Calculated properties

[HSE06] TaAgCu4 (F-43m): energy of formation = 0.18 eV/atom
[RPA@r²SCAN] AgSnGaF6 (P312): energy of formation = -2.21 eV/atom
[MS-PBEl] LaPt2Zn3 (P6/mmm): energy of formation = -0.72 eV/atom
[r²SCAN] Zr2GaP (Cmcm): energy of formation = -1.15 eV/atom
[r²SCAN-L] TiMo3N4 (P-6m2): energy of formation = -0.81 eV/atom
[LDA] Ti2MnFePt4 (Cmmm) (remark: doubtful: it includes the strain energy of another functional's geometry): energy of formation = -0.63 eV/atom
[AM05] PdCuZn2 (P4/mmm): energy of formation = -0.33 eV/atom
[r²SCAN+rVV10] MnZnSe2 (P-4m2) (remark: not the ground state): energy of formation = -0.71 eV/atom
[SCAN+rVV10] rhombohedral perovskite LaAlO3: energy of formation = -3.79 eV/atom; vs experimental value: formation enthalpy = -1801.6 kJ/mol (perovskite, 298 K)
[PBEsol+D3] SrGaAlTe4 (P4/nbm): energy of formation = -0.81 eV/atom
[LDA] VSiGe (P3212): energy of formation = -0.39 eV/atom
[PBEsol] CdPbSTe (Pmm2): energy of formation = -0.37 eV/atom
[PBEsol] ZrTiC (C2/m): energy of formation = -0.68 eV/atom
[PBEsol] antiperovskite Sr3SnO: energy of formation = -1.59 eV/atom
[rVV10] Zr3S3Se2Te (Cm): energy of formation = -1.42 eV/atom
[vdW-DF] LiAl2 (Fm-3m): energy of formation = 0.11 eV/atom
[PBEsol] ordered Mg0.8Zn0.2Se (R3m): energy of formation = -1.09 eV/atom
[PBEsol] Cu2SnS2Se (Imm2): energy of formation = -0.34 eV/atom
[PBEsol] ZrNbCN (P21/m): energy of formation = -1.22 eV/atom
[RPA@r²SCAN] SrCaSi (F-43m): energy of formation = -0.45 eV/atom
[r²SCAN] NiAg4Sn (C2/m): energy of formation = 0.12 eV/atom
[r²SCAN] Rb2NaGaI4 (P2/m): energy of formation = -1.41 eV/atom
[SevenNet-0 (machine-learned potential)] Mg3ZnGa2Al3 (P-62m): energy of formation = -0.10 eV/atom
[PBEsol] ordered Ga1.5Al0.5NP (Cmm2): energy of formation = -0.38 eV/atom
[LDA] LaPd2Al (R-3m): energy of formation = -0.86 eV/atom
[LDA] CsLiZnS2 (I-4m2) (remark: doubtful: it includes the strain energy of another functional's geometry): energy of formation = -1.26 eV/atom
[PBEsol] Ga2AlAs3 (P31m): energy of formation = -0.35 eV/atom
[PBEsol] PtAu3 (C2/m): energy of formation = 0.03 eV/atom
[rev-vdW-DF2] La3BiAs2 (Immm): energy of formation = -1.38 eV/atom
[LDA] Ag3Cu (Pmm2): energy of formation = 0.09 eV/atom
[rev-vdW-DF2] Cs2Al2Se3S (Pm): energy of formation = -1.26 eV/atom
[mBEEF] ScZn2Sb (I4/mmm): energy of formation = -0.30 eV/atom